{"compound": "Hf3PtAl3Ge2", "space_group": "P-62m", "system": "(10-10) surface, 17.6 Å film", "method": "HSE12s", "remark": "doubtful: it includes the strain energy of another functional's geometry", "surface energy [J/m2]": 1.4}
{"compound": "GaPd2Sr (10-10)", "space_group": "No. 194", "system": "11.3 Å thick", "method": "r2SCAN+SOC", "density of states within about 0.2 eV of the Fermi level [states/eV per atom]": 0.523}
{"compound": "Ag3Pt2 (101)", "space_group": "No. 139", "system": "8.3 Å thick", "method": "HSE12", "computed band gap [eV]": 0.0}
{"compound": "MgCd2Se3", "space_group": "Cm", "system": "neutral Cd interstitial, 24-atom cell, from the pure elements", "method": "r²SCAN", "formation energy [eV]": 2.8}
{"compound": "Ge3SSe5", "space_group": "No. 157", "method": "DFT-LDA", "formation energy [eV/atom]": -0.2}
{"compound": "Al8Ga3La3", "space_group": "No. 71", "system": "point defect Zn(Ga) (12-fold site), on 1 of 9 sublattice sites", "method": "r²SCAN", "lattice constant a [Å]": 4.461, "lattice constant b [Å]": 10.18, "lattice constant c [Å]": 12.93, "mean distance from the doped site to its 12 nearest neighbours [Å]": 3.097, "change in volume per atom [%]": -0.261}
{"compound": "CaPt2B2C", "space_group": "I4/mmm", "system": "neutral B vacancy, 30-atom cell, from the pure elements", "method": "GGA-PBEsol", "formation energy [eV]": 3.1}
{"compound": "Sn5In2Ir5", "space_group": "No. 107", "system": "point defect Ge(In), on 1 of 6 sublattice sites", "method": "GGA-PBEsol", "remark": "doubtful: the average over energy may be far from the value at the Fermi level itself, and can even change the other way", "density of states within about 0.4 eV of the Fermi level [states/eV per atom]": 0.406}
{"compound": "NbAgCs2Se4", "space_group": "No. 70", "method": "OFR2", "computed widest gap near the Fermi level [eV]": 1.933, "computed gap between filled and empty levels [eV]": 1.933}
{"compound": "Ca2Sr3Ba4 (010)", "space_group": "No. 12", "system": "10.0 Å thick", "method": "r2SCAN+SOC", "work function [eV]": 2.5}
{"compound": "PbRuTeO6", "space_group": "P312", "system": "(11-20) surface, 10.5 Å film", "method": "r²SCAN", "net magnetic moment [μB/atom]": 0.1}
{"compound": "La2RhAs2", "space_group": "P63/mmc", "system": "(10-10) surface, 11.0 Å film", "method": "r²SCAN", "surface energy [J/m2]": 1.3}
{"compound": "imiterite (HgAg2S2)", "space_group": "No. 14", "system": "(010)-oriented surface, 3.9 Å thick", "method": "HSE", "computed band gap [eV]": 2.2}
{"compound": "Sc4AsSe4 (001)", "space_group": "No. 87", "system": "5.4 Å thick", "method": "r²SCAN", "density of states within about 0.2 eV of the Fermi level [states/eV per atom]": 0.570}
{"compound": "NiCs4O4", "space_group": "No. 12", "method": "HSE", "lattice constant a [Å]": 10.44, "lattice constant b [Å]": 6.613, "lattice constant c [Å]": 6.761, "density [g/cm³]": 5.003, "mean distance to the nearest neighbour [Å]": 2.306, "β of the conventional cell [°]": 111.5}
{"compound": "KSO4", "space_group": "No. 2", "experiment": "formation enthalpy -458.3 kcal/mol for K2S2O8 (298 K)", "method": "GGA-PBEsol", "formation energy [eV/atom]": -1.6}
{"compound": "CaPtP", "space_group": "P-6m2", "method": "r²SCAN", "density of states within about 0.4 eV of the Fermi level [states/eV per atom]": 0.389}
{"compound": "ordered Ca2NCl0.5I0.5 (11-20)", "space_group": "No. 166", "system": "7.4 Å thick", "method": "r2SCAN+SOC", "remark": "doubtful: it includes the strain energy of another functional's geometry", "surface energy [J/m2]": 0.8}
{"compound": "In2Sc2La2O", "space_group": "No. 139", "method": "HSE", "density of states within about 0.4 eV of the Fermi level [states/eV per atom]": 0.354}
{"compound": "manganese aluminum boride MAB phase", "system": "point defect Cr(Al), on 1 of 5 sublattice sites", "method": "r2SCAN+rVV10", "density of states within about 0.4 eV of the Fermi level [states/eV per atom]": 0.443, "spin polarisation near the Fermi level [%]": 36.65, "net spin moment of the cell [μB]": 8.036, "largest spin moment on one atom [μB]": 2.236}
{"compound": "Mg4Pt5Al", "space_group": "P4/mmm", "system": "In substituting for Al, 1 in 4", "method": "GGA-PBEsol", "density of states within about 0.4 eV of the Fermi level [states/eV per atom]": 0.246}
{"compound": "AcNaPo2 (11-20)", "space_group": "No. 166", "system": "7.2 Å thick", "method": "HSE", "electron affinity [eV]": 3.0}
{"compound": "Cu6Co", "space_group": "No. 166", "system": "point defect Ag(Cu) (site 1 of 3), 16.7% Ag substitution", "method": "r²SCAN", "density of states within about 0.4 eV of the Fermi level [states/eV per atom]": 0.392, "spin polarisation near the Fermi level [%]": -30.19, "net spin moment of the cell [μB]": 1.841, "largest spin moment on one atom [μB]": 1.922}
{"compound": "Al2BP2As", "space_group": "No. 156", "system": "point defect Se(P) (next to 1 B), on 1 of 18 sublattice sites", "method": "GGA-PBEsol", "substitution energy [eV]": 0.7}
{"compound": "GaAlAsSb", "space_group": "Pmc21", "system": "(010) surface, 14.4 Å film", "method": "GGA-PBEsol", "computed band gap [eV]": 0.3}
{"compound": "Zr8N2O3", "space_group": "C2/m", "system": "(110) surface, 5.5 Å film", "method": "MACE-MPA-0 (machine-learned potential)", "surface energy [J/m2]": 1.6}
{"compound": "SrYCuS3", "space_group": "P21/m", "system": "(010) surface, 5.8 Å film", "method": "r2SCAN+D3(BJ)", "ionization energy [eV]": 4.6}
{"compound": "Ni3Pt5Ge7Si", "space_group": "No. 6", "system": "point defect Al(Ge) (site 7 of 7), on 1 of 21 sublattice sites", "method": "HSE", "substitution energy [eV]": -0.9}
{"compound": "MgHOF", "space_group": "No. 62", "system": "point defect Cl(O), on 1 of 8 sublattice sites", "method": "DFT-LDA", "remark": "doubtful: it includes the strain energy of another functional's geometry", "substitution energy [eV]": 6.4}
{"compound": "GaCsSe2", "space_group": "No. 5", "system": "point defect P(Se) (6-fold site), on 1 of 16 sublattice sites", "method": "r²SCAN", "computed widest gap near the Fermi level [eV]": 1.827, "computed gap between filled and empty levels [eV]": 1.081}
{"compound": "Ag3CsSe2 (100)", "space_group": "No. 12", "system": "22.8 Å thick", "method": "GGA-PBEsol", "surface energy [J/m2]": 0.5}
{"compound": "MgAg2SiSSe3", "space_group": "Cm", "method": "GGA-PBEsol", "computed smallest direct gap [eV]": 0.867}